| Formula | Space group | Case | measured | Method | Remark | Result |
|---|---|---|---|---|---|---|
| InGa3As2Sb2 | Cmm2 | neutral As-on-Sb antisite, 32-atom cell, from the pure elements | - | mBEEF | doubtful: it includes the strain energy of another functional's geometry | defect formation energy -0.55 eV |
| Nb2Mo3Si10 | Fmmm | - | - | r²SCAN | - | mean density of states in a window of roughly ±0.4 eV centred on E_F 0.229 states/eV per atom |
| ScFe₆Ga₆ | C2/m | Hg replacing Ga (HgGa) (site 2 of 3), 1/12 substitution | - | PET-OMat-S (machine-learned potential) | - | ΔE_sub 1.47 eV |
| beta-gallium selenide | P6₃/mmc | Fe replacing Ga (FeGa), 1/16 substitution | - | r2SCAN+D3(BJ) | - | length of lattice vector a 3.761 angstrom; lattice constant c 16.04 angstrom; average distance from the dopant site to its 4 nearest neighbors 2.429 angstrom; relative variation of the volume per atom -0.111 % |
| Sc₃Pd₂Zn (110) | P4/mmm | t_film = 7.0 Å | - | LDA | - | work function Φ 3.30 eV |
| rutile NiF2 | P42/mnm | - | ordered moment 2 μB (rutile, for Ni) | LDA | - | maximum local spin moment 1.517 Bohr magnetons |
| SrCaLaFe₃O₉ | P3m1 | - | - | r²SCAN | - | E_form -2.46 eV atom⁻¹ |
| NbRh3In2 | P4/mmm | - | - | r2SCAN+rVV10 | - | mean density of states in a window of roughly ±0.4 eV centred on E_F 0.531 states/eV per atom |
| rock-salt zirconium nitride | - | - | - | rSCAN | - | mean density of states in a window of roughly ±0.4 eV centred on E_F 0.319 states/eV per atom |
| cobalt pyroborate | P1̄ | Fe replacing Co (FeCo) (site 2 of 2), 1/8 substitution | - | r2SCAN+rVV10 | - | total spin magnetic moment of the cell 25 Bohr magnetons; maximum local spin moment 3.563 Bohr magnetons |
| CoNi₂ | - | film, in (0001) orientation,, ~12 Å thick ({111} of the parent cubic lattice), outermost Ni replaced by Cu | - | PBEsol+SOC | - | mean density of states in a window of roughly ±0.2 eV centred on E_F 1.049 states/eV per atom; maximum local spin moment 1.587 Bohr magnetons; max. abs. orbital moment on a single atom 0.072 Bohr magnetons |
| FeCoSi (010) | Pnma | t_film = 7.4 Å | - | HISS | - | net magnetization 1.42 μB/atom |